First-principles data

We ran optB88-vdW//rev-vdW-DF2 on AlH2(iPr-amd) adsorbed on Al-terminated θ-CuAl2(001) (iPr-amd: N,N'-diisopropylacetamidinate) (remark: the same calculation in rev-vdW-DF2 missed its lab check on binding energies) and found that its adsorption Gibbs free energy ΔG_ads(T, p) at T = 200 °C and p = 10 Pa, harmonic approximation is -0.23 eV and its adsorption Gibbs free energy ΔG_ads(T, p) at T = 300 °C and p = 10 Pa, harmonic approximation is 0.13 eV. When Rh(CH2CHCH2)(CO)2 adsorbed on Rh(100) is calculated with optB88-vdW//rev-vdW-DF2 (remark: the same calculation in rev-vdW-DF2 missed its lab check on binding energies), the adsorption Gibbs free energy ΔG_ads(T, p) at T = 200 °C and p = 10 Pa, harmonic approximation is -2.17 eV, the adsorption Gibbs free energy ΔG_ads(T, p) at T = 300 °C and p = 10 Pa, harmonic approximation is -1.87 eV and the adsorption Gibbs free energy ΔG_ads(T, p) at T = 400 °C and p = 10 Pa, harmonic approximation is -1.57 eV. We ran rev-vdW-DF2 on Cu(P(CH3)3)Cp adsorbed on Al/Cu-terminated η2-CuAl(001) (axes b < c < a) (remark: this method missed its lab check on binding energies) and found that its adsorption Gibbs free energy ΔG_ads(T, p) at T = 200 °C and p = 10 Pa, harmonic approximation is -0.49 eV, its adsorption Gibbs free energy ΔG_ads(T, p) at T = 300 °C and p = 10 Pa, harmonic approximation is -0.21 eV and its adsorption Gibbs free energy ΔG_ads(T, p) at T = 400 °C and p = 10 Pa, harmonic approximation is 0.08 eV. When Si/Ti-terminated Ti₅Si₃(0001) with adsorbed SiI₄ is calculated with r²SCAN+rVV10//rev-vdW-DF2 (remark: the same calculation in rev-vdW-DF2 missed its lab check on binding energies; run without spin, with rev-vdW-DF2's change with spin added; the program warned about an electronic state; some starts fell apart, so it may be short-lived), the adsorption Gibbs free energy ΔG_ads(T, p) at T = 200 °C and p = 10 Pa, harmonic approximation is -0.88 eV, the adsorption Gibbs free energy ΔG_ads(T, p) at T = 300 °C and p = 10 Pa, harmonic approximation is -0.62 eV and the adsorption Gibbs free energy ΔG_ads(T, p) at T = 400 °C and p = 10 Pa, harmonic approximation is -0.37 eV. When adsorbed CH₃N(CH₃)CHCH₂ on Al-terminated NiAl(100) is calculated with optB88-vdW//rev-vdW-DF2 (remark: the same calculation in rev-vdW-DF2 missed its lab check on binding energies), the adsorption Gibbs free energy ΔG_ads(T, p) at T = 200 °C and p = 10 Pa, harmonic approximation is -1.02 eV, the adsorption Gibbs free energy ΔG_ads(T, p) at T = 300 °C and p = 10 Pa, harmonic approximation is -0.72 eV and the adsorption Gibbs free energy ΔG_ads(T, p) at T = 400 °C and p = 10 Pa, harmonic approximation is -0.41 eV. When MeCpH adsorbed on Si-terminated HfSi(210) (axes b < c < a) (MeCpH: 1-methylcyclopentadiene) is calculated with optB88-vdW//rev-vdW-DF2 (remark: the same calculation in rev-vdW-DF2 missed its lab check on binding energies), the adsorption Gibbs free energy ΔG_ads(T, p) at T = 200 °C and p = 10 Pa, harmonic approximation is 0.17 eV, the adsorption Gibbs free energy ΔG_ads(T, p) at T = 300 °C and p = 10 Pa, harmonic approximation is 0.45 eV and the adsorption Gibbs free energy ΔG_ads(T, p) at T = 400 °C and p = 10 Pa, harmonic approximation is 0.73 eV. When a HBr surface species on tetragonal MoSi₂(110) with Mo and Si in the outermost layer is calculated with rev-vdW-DF2 (remark: this method missed its lab check on binding energies), the adsorption Gibbs free energy ΔG_ads(T, p) at T = 200 °C and p = 10 Pa, harmonic approximation is 0.44 eV, the adsorption Gibbs free energy ΔG_ads(T, p) at T = 300 °C and p = 10 Pa, harmonic approximation is 0.64 eV and the adsorption Gibbs free energy ΔG_ads(T, p) at T = 400 °C and p = 10 Pa, harmonic approximation is 0.85 eV. We ran optB88-vdW//rev-vdW-DF2 on Ru(EtCp)2 adsorbed on Al/Ru-terminated RuAl(110) (remark: the same calculation in rev-vdW-DF2 missed its lab check on binding energies) and found that its adsorption Gibbs free energy ΔG_ads(T, p) at T = 200 °C and p = 10 Pa, harmonic approximation is -0.02 eV, its adsorption Gibbs free energy ΔG_ads(T, p) at T = 300 °C and p = 10 Pa, harmonic approximation is 0.27 eV and its adsorption Gibbs free energy ΔG_ads(T, p) at T = 400 °C and p = 10 Pa, harmonic approximation is 0.56 eV. When tmeda adsorbed on Al-terminated Ni2Al3(10-11) (tmeda: tetramethylethylenediamine) is calculated with optB88-vdW//rev-vdW-DF2 (remark: the same calculation in rev-vdW-DF2 missed its lab check on binding energies), the adsorption Gibbs free energy ΔG_ads(T, p) at T = 200 °C and p = 10 Pa, harmonic approximation is -0.17 eV, the adsorption Gibbs free energy ΔG_ads(T, p) at T = 300 °C and p = 10 Pa, harmonic approximation is 0.13 eV and the adsorption Gibbs free energy ΔG_ads(T, p) at T = 400 °C and p = 10 Pa, harmonic approximation is 0.43 eV. We ran optB88-vdW//rev-vdW-DF2 on HCN adsorbed on Al-terminated D023-ZrAl₃(110) (remark: the same calculation in rev-vdW-DF2 missed its lab check on binding energies) and found that its adsorption Gibbs free energy ΔG_ads(T, p) at T = 200 °C and p = 10 Pa, harmonic approximation is -0.62 eV, its adsorption Gibbs free energy ΔG_ads(T, p) at T = 300 °C and p = 10 Pa, harmonic approximation is -0.36 eV and its adsorption Gibbs free energy ΔG_ads(T, p) at T = 400 °C and p = 10 Pa, harmonic approximation is -0.10 eV. When MeCpH adsorbed on Si-terminated ZrSi2(021) (axes c < a < b) (MeCpH: 1-methylcyclopentadiene) is calculated with optB88-vdW//rev-vdW-DF2 (remark: the same calculation in rev-vdW-DF2 missed its lab check on binding energies), the adsorption Gibbs free energy ΔG_ads(T, p) at T = 200 °C and p = 10 Pa, harmonic approximation is -0.03 eV, the adsorption Gibbs free energy ΔG_ads(T, p) at T = 300 °C and p = 10 Pa, harmonic approximation is 0.27 eV and the adsorption Gibbs free energy ΔG_ads(T, p) at T = 400 °C and p = 10 Pa, harmonic approximation is 0.56 eV.